DFT results

Compound	Symmetry	Case	Method	Remark	Surface energy [J/m^2]
orthorhombic La3ScO6 (010)	Amm2	film 4.7 angstroms in thickness	MACE-MPA-0 (machine-learned potential)	doubtful: the cell's symmetry or starting geometry may have kept it from a lower structure	2.01
B2 CaPd (110)	-	film 12.3 angstroms in thickness	r2SCAN+D3(BJ)-ATM	-	0.95
tetragonal Co2NiCu2 (110)	I4mm	film 3.5 angstroms in thickness	MACE-MPA-0 (machine-learned potential)	-	1.89
Ru3CoNi2	Cm	(010) surface, 5.2 Å film	GGA-PBEsol	-	3.07
tetragonal Ti5Pd (110)	P4/mmm	film 8.2 angstroms in thickness	GGA-PBEsol	-	1.89
orthorhombic HfRhAs (001)	Pnma	film 11.3 angstroms in thickness	r2SCAN+SOC	doubtful: it includes the strain energy of another functional's geometry	2.13
tetragonal VRuGa (100)	I4mm	film 10.5 angstroms in thickness	SG4	doubtful: it includes the strain energy of another functional's geometry	2.72
monoclinic Hf3Zr2N4 (110)	C2/m	film 12.1 angstroms in thickness	r²SCAN	-	2.64
Mg6Ga2N	Fm-3m	(111) surface, 9.9 Å film	PET-OMAD-S (machine-learned potential)	-	0.68
orthorhombic ScIrGa (001)	Pnma	film 15.0 angstroms in thickness	HSE	doubtful: it includes the strain energy of another functional's geometry	1.95
tetragonal SrPdAuSi2 (100)	I-4m2	film 6.5 angstroms in thickness	PET-MAD-S 1.6 (machine-learned potential)	-	1.02
orthorhombic dititanium carbide (Ti2C)	Pnma	(100) slab, film 9.9 angstroms in thickness	r2SCAN+D3(BJ)-ATM	-	3.04
Ta3Mn	P4/mmm	(110) surface, 8.8 Å film	HSE	doubtful: it includes the strain energy of another functional's geometry	3.11
trigonal GaAl3P2As2 (11-20)	P3m1	film 5.9 angstroms in thickness	HISS	doubtful: it includes the strain energy of another functional's geometry	0.91
tetragonal Co2Cu2Al (001)	I4/mmm	film 21.3 angstroms in thickness	HSE	doubtful: it includes the strain energy of another functional's geometry	-0.05
layered antiperovskite Na4OI2 (100)	-	film 6.9 angstroms in thickness	HISS	doubtful: it includes the strain energy of another functional's geometry	0.28
orthorhombic Rb2NiSb2 (100)	Cmcm	film 14.7 angstroms in thickness	r2SCAN+rVV10	-	0.33
orthorhombic AIS (AgInS2)	Pmn2_1	(100) slab, film 6.2 angstroms in thickness	r2SCAN+D4	-	0.46
tetragonal Zr5Al3 (101)	I4/mcm	film 9.6 angstroms in thickness	MACE-MPA-0 (machine-learned potential)	-	1.61
trigonal MgZn3S3Se (11-20)	P3m1	film 7.8 angstroms in thickness	GGA-PBEsol	-	0.47
trigonal Au3Sb2 (10-11)	P-3m1	film 9.5 angstroms in thickness	SCAN+rVV10	doubtful: it includes the strain energy of another functional's geometry	0.51
hexagonal Nb4CuGaC2 (11-20)	P-6m2	film 6.2 angstroms in thickness	MACE-MPA-0 (machine-learned potential)	-	1.98
Hf2IrSi2	P4/mbm	(100) surface, 6.2 Å film	optPBE-vdW	doubtful: it includes the strain energy of another functional's geometry	2.07
tetragonal Sr2Cu (110)	I4/mmm	film 8.0 angstroms in thickness	DFT-LDA	doubtful: it includes the strain energy of another functional's geometry	0.52